First-principles data

monoclinic gallium oxide, sodium-for-gallium substitution, on the Ga site with 6 O neighbours at a mean 2.00 Å, net spin 1 μB at charge -1 and 0 μB at charge -2
functional: hybrid DFT (HSE06)
remark: such values missed their lab check
full width at half maximum of the emission band at 0 K for electron capture at charge -1: 0.57 eV